Simulation summary

silicon (100) surface in the 2×1 reconstruction with one chlorine atom at each end of every dimer, etch step (*Si)2(*SiCl)Si• + Cl2(g) → (*Si)2(*SiCl)SiCl + Cl(g) (the dangling bond taking Cl from Cl2), supercell cross-section 1.18 nm² by HSE06-D3(BJ)//r²SCAN+rVV10 with a ωB97M-V cluster correction (remark: r2SCAN+rVV10 missed its lab check on barriers; a higher saddle may lie on the way; its electronic state is in doubt; semilocal DFT tends to lower or remove radicals' barriers) → intrinsic activation barrier (referenced to the adsorbed reactants) 0.47 eV
amorphous SiO2 with 4.1 F per nm², ligand transfer F* + AlCl3 → Cl* + AlFCl2, which hands Cl to a top Si atom (originally bonded to 3 O and 1 F), 1.45 nm² cell by r²SCAN+rVV10 (remark: this method missed its lab check on barriers; a higher saddle may lie on the way; one patch of a glass that a learned potential made; the surface is metastable, as it has a lower form) → ΔE‡ relative to the adsorbed state 1.06 eV, energy of the TS referenced to the separated reactants 0.17 eV, barrier for the reverse step, starting from the adsorbed products 0.81 eV, overall barrier including desorption (largest rise from any state to a later one) 1.23 eV
Ge(111), with one H on each top Ge atom, etch step (*Ge)3GeCl + Cl2(g) → (*Ge)2GeCl2 + *GeCl (Cl2 breaking the Ge-Ge back bond), 1.25 nm² cell by HSE06-D3(BJ)//r²SCAN+rVV10 with a ωB97M-V cluster correction (remark: r2SCAN+rVV10 missed its lab check on barriers; a lower path may exist) → intrinsic activation barrier (referenced to the adsorbed reactants) 1.36 eV, ΔE‡ measured from the separated reactants 1.14 eV, ΔE‡_overall (maximum of E_j − E_i with state j after state i) 1.36 eV